At the r2SCAN+D3(BJ) level, a neutral Te monovacancy in Hf3S2SeTe3 (P31m, #157) (27-atom host supercell) shows a mean outward shift of the defect site's first shell of neighbours of 0.285 Å and a largest shift of a host atom of 0.295 Å.

According to DFT (r2SCAN), neutral In on the Ag site in L21 ScAg2In (64-atom host supercell) has a mean outward shift of the defect site's first shell of neighbours of 0.061 Å and a largest shift of a host atom of 0.080 Å.

At the DFT (r2SCAN) level, a neutral Te-on-Si antisite in Sc8Si3Te4Se (R-3m) (32-atom cell) shows a mean outward shift of the defect site's first shell of neighbours of 0.183 Å and a largest shift of a host atom of 0.199 Å.

At the DFT (r2SCAN) level, a neutral Cu vacancy (next to 7 Al and 5 Cu) in AgCu2Al5 (Cm) (24-atom cell) shows a mean outward shift of the defect site's first shell of neighbours of -0.023 Å and a largest shift of a host atom of 0.098 Å.

According to DFT (r2SCAN), neutral Si on the Ga site (4-fold site) in La2Pd4Ga3Si (C222, #21) (30-atom host supercell) has a mean outward shift of the defect site's first shell of neighbours of -0.069 Å and a largest shift of a host atom of 0.069 Å.

According to DFT (r2SCAN), a neutral Y monovacancy in Y2Ni3Cu (P63/mmc, #194) (36-atom host supercell) has a mean outward shift of the defect site's first shell of neighbours of -0.071 Å and a largest shift of a host atom of 0.686 Å.

According to DFT (r2SCAN), a neutral O monovacancy in Sr3InO (Pmma, #51) (30-atom host supercell) has a mean outward shift of the defect site's first shell of neighbours of 0.230 Å and a largest shift of a host atom of 0.253 Å.

According to r2SCAN+rVV10, a neutral C vacancy in C (P6/mmm) (72-atom cell) has a mean outward shift of the defect site's first shell of neighbours of 0.029 Å and a largest shift of a host atom of 0.029 Å.

At the DFT (r2SCAN) level, a neutral Ga monovacancy (site 1 of 3) in Ga3AlP2Sb2 (Pm, #6) (32-atom host supercell) shows a mean outward shift of the defect site's first shell of neighbours of -0.288 Å and a largest shift of a host atom of 0.416 Å.

According to DFT (r2SCAN), a neutral Hf monovacancy in Hf2Fe3Sn (P63/mmc, #194) (36-atom host supercell) has a mean outward shift of the defect site's first shell of neighbours of -0.018 Å and a largest shift of a host atom of 0.239 Å.

At the DFT (r2SCAN) level, a neutral La vacancy (6-fold site) in La5B2N4O2 (P-1) (26-atom cell) shows a mean outward shift of the defect site's first shell of neighbours of 0.226 Å and a largest shift of a host atom of 0.318 Å.

According to DFT-PBEsol, a neutral Ti monovacancy (site 1 of 3) in Ti3SiO8 (Pm, #6) (24-atom host supercell) has a mean outward shift of the defect site's first shell of neighbours of 0.204 Å and a largest shift of a host atom of 1.244 Å.

At the DFT-PBEsol level, a neutral Sn monovacancy (5-fold site) in AuCuSn3 (P-1, #2) (30-atom host supercell) shows a mean outward shift of the defect site's first shell of neighbours of -0.012 Å and a largest shift of a host atom of 0.329 Å.

According to DFT (r2SCAN), a neutral Ni monovacancy in ZrNi4Ga (F-43m, #216) (24-atom host supercell) has a mean outward shift of the defect site's first shell of neighbours of -0.098 Å and a largest shift of a host atom of 0.170 Å.

At the DFT (r2SCAN) level, a neutral Sb monovacancy in BaAuSb (P63/mmc, #194) (24-atom host supercell) shows a mean outward shift of the defect site's first shell of neighbours of 0.066 Å and a largest shift of a host atom of 0.066 Å.

At the DFT (r2SCAN) level, a neutral Ba vacancy in Ba2RuN2 (I4/mmm) (25-atom cell) shows a mean outward shift of the defect site's first shell of neighbours of 0.275 Å and a largest shift of a host atom of 0.712 Å.

At the DFT (r2SCAN) level, a neutral N vacancy (site 5 of 8) in Sc3In3Ga2N8 (Cm) (48-atom cell) shows a mean outward shift of the defect site's first shell of neighbours of 0.039 Å and a largest shift of a host atom of 0.165 Å.

At the hybrid DFT (HSE06) level, a neutral B monovacancy in Ba2PbB6O12 (R-3, #148) (42-atom host supercell) shows a mean outward shift of the defect site's first shell of neighbours of 0.387 Å and a largest shift of a host atom of 0.800 Å.

At the DFT (r2SCAN) level, a neutral Ca monovacancy in CaPdAs2 (P21/m, #11) (32-atom host supercell) shows a mean outward shift of the defect site's first shell of neighbours of -0.007 Å and a largest shift of a host atom of 0.104 Å.

According to DFT (r2SCAN), a neutral V-on-Fe antisite in V6MoFe (Pm-3) (32-atom cell) has a mean outward shift of the defect site's first shell of neighbours of 0.047 Å and a largest shift of a host atom of 0.048 Å.

At the DFT (r2SCAN) level, a neutral Pd monovacancy in CaYRhPd (F-43m, #216) (32-atom host supercell) shows a mean outward shift of the defect site's first shell of neighbours of -0.019 Å and a largest shift of a host atom of 0.062 Å.

At the r2SCAN+D3(BJ) level, a neutral Se monovacancy (site 1 of 5) in HfPt4Se10 (P-3m1, #164) (45-atom host supercell) shows a mean outward shift of the defect site's first shell of neighbours of -0.029 Å and a largest shift of a host atom of 0.103 Å.

At the DFT (r2SCAN) level, a neutral As vacancy (site 1 of 2) in La6GeAs3S2 (P-1) (36-atom cell) shows a mean outward shift of the defect site's first shell of neighbours of 0.056 Å and a largest shift of a host atom of 0.086 Å.

At the r2SCAN+rVV10 level, a neutral Te monovacancy (site 1 of 4) in TiMo2Se2Te4 (P3m1, #156) (36-atom host supercell) shows a mean outward shift of the defect site's first shell of neighbours of -0.078 Å and a largest shift of a host atom of 0.103 Å.